DFT results

formula & symmetry & case & functional & mean electron mass [electron masses] \\
\hline
ordered Sn$_{0.5}$Si$_{0.5}$C & P$\bar{4}$m2, #115 & on the lattice of GeSiC2 & r2SCAN+rVV10 & 0.29 \\